Calculated properties

According to HSE06, LaHCl2 [R3m, No. 160] has a calculated smallest direct gap of 5.63 eV and a calculated band gap including spin-orbit coupling of 5.62 eV.

According to HSE06, C12H15NO8S [P21, No. 4] has a calculated smallest direct gap of 6.55 eV and a calculated band gap including spin-orbit coupling of 6.49 eV.

At the HSE06 level, LiCrGeTe3 [P21/m] shows a calculated smallest direct gap of 0.96 eV and a calculated band gap including spin-orbit coupling of 0.61 eV.

According to r2SCAN+U, ZnVSF5 [P-1] has a calculated smallest direct gap of 0.47 eV.

At the r2SCAN+rVV10 level, C11H16N6O6 [P-1] shows a calculated smallest direct gap of 3.73 eV.

According to r2SCAN+rVV10, GaRb2CsAs2 [Ibam, No. 72] has a calculated smallest direct gap of 0.63 eV.

At the GW (G0W0@r2SCAN) level, AlSiP3 [Pnma, No. 62] shows a calculated smallest direct gap of 1.99 eV, a QP renormalization factor Z_VBM of 0.77 and a Z(CBM) of 0.79.

At the HSE06 level, K2Ni(SO4)2·6H2O [P21/c, No. 14] shows a calculated smallest direct gap of 6.47 eV.

According to r2SCAN, Er3Si3O10F [P21/c, No. 14] (remark: 4f levels left out) has a calculated smallest direct gap of 5.95 eV.

According to HSE06, GaInCa2Te5 [Cmc21, No. 36] has a calculated smallest direct gap of 1.13 eV, a calculated band gap including spin-orbit coupling of 0.86 eV and a calculated direct band gap with SOC of 1.08 eV.

According to HSE06, ordered Sr0.5Ca0.5CuAs [P-3m1, No. 164] has a calculated smallest direct gap of 1.01 eV and a calculated band gap including spin-orbit coupling of 0.46 eV.

According to HSE06, AmCuCs2Cl6 [Fm-3m, No. 225] has a calculated smallest direct gap of 1.23 eV.

According to HSE06, LiTlZrCl6 [P-31c] has a calculated smallest direct gap of 3.96 eV, a calculated band gap including spin-orbit coupling of 3.71 eV and a calculated direct band gap with SOC of 3.88 eV.

According to HSE06, Ni3Mo2O8(SeO3) [P-1] has a calculated smallest direct gap of 3.67 eV.

At the HSE06 level, SnCuTeO6 [C2/c, No. 15] shows a calculated smallest direct gap of 3.49 eV and a calculated band gap including spin-orbit coupling of 3.34 eV.

According to HSE06, LiLa2NbO6 [P21/c] has a calculated smallest direct gap of 5.16 eV and a calculated band gap including spin-orbit coupling of 5.09 eV.